Computed values

| formula | symmetry | case | functional | remark | result |
|---|---|---|---|---|---|
| TiC | Fm-3m, No. 225 | Ru impurity, Δμi ≤ 0 and vacancy E_f ≥ 0 as the only bounds on the rich limits, no limits from other compounds | DFT-r2SCAN | this method missed its lab check; this route is in doubt | Q (V_Ti mechanism, equilibrium, Ti-rich, from the most stable site) 9.62 eV; Q (V_Ti mechanism, equilibrium, C-rich, from the most stable site) 8.82 eV |
| zincblende GaAs | - | antisite As on the Ga sublattice (As(Ga)), spin state with total moment 0 μB for defect charge +2 and 1 μB for defect charge +1 | r2SCAN + one-dimensional multiphonon theory with HSE06 coupling | from an extrapolated curve; other routes probably dominate; such values missed their lab check badly, and real capture can be far faster | direct multiphonon electron capture cross-section at 300 K, charge state +2 2.5e-20 cm² |
| gaseous RhCl2(NH2) | - | name: amidodichlororhodium | r2SCAN-D4//ωB97X-D3(BJ) | not checked against measurements; a ground state's spin is unsure | IE_v 8.74 eV; first adiabatic ionization energy 8.69 eV; vertical electron affinity 1.87 eV; adiabatic electron affinity Eea 2.82 eV |
| ring C–H scission of adsorbed ethylcyclopentadiene to adsorbed EtCp and H on the (10-15) face of Ru | - | EtCpH: 1-ethylcyclopentadiene | rev-vdW-DF2 | - | d(C–H) at the transition state for the bond being cleaved 1.47 Å; ν_imag of the transition state (magnitude, slab frozen) 849 1/cm; total net Bader charge of the adsorbed species in the TS geometry -0.28 e; ZPE(TS) − ZPE(reactant state) -0.13 eV |
| isolated slab with 8 metal-atom layers built from bulk ferroelectric Pca21 HfO2 in the (101) orientation | - | P ∥ c, 3 H2O(ads) per face, 36 Å² cell | r2SCAN+rVV10 | not checked against measurements; it may have no barrier to the lower form; only metastable | cation sublattice layer spacing L7–L8 (L1 at the positive face of the polarization P) 1.862 Å |
| solution-phase ionization [GeF(OH)4]⁻ + H2O ⇄ [GeF(OH)5]²⁻ + H⁺ (solvent: water) | - | - | DLPNO-CCSD(T)/CBS//B3LYP-D4 plus ωB97M-V/SMD solvation with no outer waters and a literature proton hydration energy | the same calculation in ωB97M-V/SMD missed its lab check; the method's mean absolute error on like measurements is 4.4 log units | acid ionization constant (pK_a) at 25 °C 23.1 |
| intermediate in the aqueous cleavage of the Si-Si bond of Si(SiH3)(NH2)(OH)-SiH3 (a cluster model of silicon with nitrogen) by water | - | 3 further explicit waters, in pure water, associative path; at this point: adduct | B3LYP-D4/C-PCM | - | d(Si–Si) for the bond to the leaving group 2.353 Å |
| a random fcc Ir0.833Ru0.167 alloy | - | - | DFT-r2SCAN | - | unit cell parameter a 3.834 Å; mean d(Ir-Ir) 2.715 Å; average Ir-Ru nearest-neighbor distance 2.704 Å; mean d(Ru-Ru) 2.683 Å |
| α-Al2O3 | - | C–H complex (C(Al)–H(i)), charge -1, spin 1/2, about C1 symmetry, nucleus: Al with 6 O at 1.84 to 2.13 Å, 3.08 Å from the atom with the most spin | DD-PBE0 on HSE06 geometries | this charge is never the stable one | ²⁷Al quadrupolar coupling constant 5.23 MHz; local spin population from Voronoi analysis 0.004 electrons |
| amorphous InGaZnO4 | - | Ga atom (bonded to 4 O at 1.85 to 1.89 Å), no defects, quench #1 | r2SCAN with semicore states | such values missed their lab check; a learned potential made the glass | ⁷¹Ga C_Q 14.3 MHz |
| octafluorocyclobutane adsorbed on bare Si(100), with buckled dimers (p(2×2)) | - | intact molecule, surface coverage 0.85 nm^-2 | RPBE-D3//r2SCAN+rVV10 | the same calculation in r2SCAN+rVV10 missed its lab check; at best metastable, as a reacted form is lower in r2SCAN+rVV10 | binding energy to the surface (negative if bound) -0.21 eV |
| Si–Si bond oxidation in Si(OH)F2-SiH3 (Si cluster model) by aqueous HO2⁻ | - | 3 additional explicit water molecules, 1 M etchant, stepwise oxidation | DLPNO-CCSD(T)/CBS//B3LYP-D4 plus ωB97M-V/SMD solvation | this method missed its lab check | activation free energy at 25 °C (largest rise from the reactants or any earlier minimum) 41.8 kJ mol⁻¹; log10 of the Eyring rate constant per bond (s⁻¹) at 25 °C and 1 M etchant 5.5 |
| alpha-Ga2O3 | - | Mg on the Ga site (Mg(Ga)), defect charge -1, concentration 1e20 cm⁻³, carrier-phonon scattering not included | HSE06 (partly with r2SCAN force constants) + T-matrix and Boltzmann transport | the same calculation in r2SCAN missed its lab check on dopants that give free carriers; the defect's scattering is probably a little low | average rate of phonon scattering by defects at 1.5 THz 0.11 ns⁻¹; average rate of phonon scattering by defects at 2 THz 0.35 ns⁻¹; average rate of phonon scattering by defects at 3 THz 2.5 ns⁻¹; average rate of phonon scattering by defects at 4 THz 18 ns⁻¹; average rate of phonon scattering by defects at 6 THz 57 ns⁻¹; average rate of phonon scattering by defects at 8 THz 66 ns⁻¹ |
| NiAl | Pm-3m, No. 221 | uniaxial tension along [100] superimposed on a constant hydrostatic pressure of 4 GPa, other stress components relaxed, stress and strain relative to the hydrostatic state | DFT-r2SCAN | - | H(ε = 15%) − H(ε = 0) in tension 58.6 meV/atom; H(ε = 17.5%) − H(ε = 0) in tension 75.3 meV/atom; H(ε = 20%) − H(ε = 0) in tension 93.2 meV/atom; H(ε = 22.5%) − H(ε = 0) in tension 113.0 meV/atom; H(ε = 25%) − H(ε = 0) in tension 134.6 meV/atom; H(ε = 27.5%) − H(ε = 0) in tension 159.2 meV/atom |
| HfPtAl | P-62c, No. 190 | relaxed using the r2SCAN functional | LAK | - | Fermi velocity averaged over the Fermi surface 2.63 ×10⁵ m/s |
| C substituting for Si at the coincidence interface of tetragonal WSi2(110) with Ti-terminated TiN(111) | - | one solute atom per 0.71 nm², matched at 4:9 surface cells, rotated by 0.2°, TiN strained by 1.2% and 0.4% | RPBE | the same calculation in r2SCAN missed its lab check; an idealized interface, with no sites tried inside the TiN; the conductor would break within itself first | change in Griffith work of interfacial separation per solute atom (Rice-Wang, negative if embrittling), solute on the TiN fracture surface -0.61 eV |